Simulation summary

Q: What does HSE give for La5YAg4 [P4/mmm] (remark: doubtful: it includes the strain energy of another functional's geometry)?
A: The energy of formation is -0.21 eV/atom.